First-principles data

Q: What does hybrid DFT (HSE06) give for a neutral gallium vacancy defect (site 2 of 7) in Ga7As6Sb [Cm] (42-atom host supercell) (remark: doubtful: the step to a band edge, which was taken from another method's bands, may not hold here)?
A: The calculated occupied-unoccupied gap is 0.000 eV.

Task: estimate the optB88-vdW result for Rb3K2CuAs2 [R-3m].
Answer: average volume per atom 32.7 Å3/atom

Task: estimate the r2SCAN+rVV10 result for a (1 1 0)-oriented surface of HfTa5Mo4 [P4/mmm] (6.8 Å thick).
Answer: D(E) averaged from about 0.2 eV below to about 0.2 eV above E_F 0.969 states/eV per atom

Task: estimate the hybrid DFT (HSE06) result for the (010) surface of TiNiCu2 [P21/m] (3.8 Å film).
Answer: work function Φ 4.25 eV

Q: What does MACE-MPA-0 (machine-learned potential) give for a molybdenum-for-tungsten substitution (site 2 of 2) in TaNbW2Se8 [P3m1] (1 of 8 replaced) (remark: doubtful: it includes the strain energy of another functional's geometry)?
A: The substitutional energy is -0.26 eV.

Q: What does DFT-PBEsol give for a tungsten-for-vanadium substitution in D022 VPd3 (1 of 8 replaced) (remark: doubtful)?
A: The D(E) averaged from about 0.4 eV below to about 0.4 eV above E_F is 0.824 states/eV per atom, the spin polarization near the Fermi level is 13.18 %, the net μ_spin per cell is 1.885 μB and the highest spin magnetic moment among all atomic sites is 1.115 μB.

Q: What does DFT-PBEsol give for a (1 0 1)-oriented surface of Sr2Cu [I4/mcm] (5.1 Å thick)?
A: The surface energy γ is 0.42 J/m^2.

Task: estimate the SevenNet-0 (machine-learned potential) result for a neutral nickel vacancy defect in Ru2CoNi2Al5 [P4/mmm] (40 atoms per supercell, pure elements as reference).
Answer: energy of formation 1.56 eV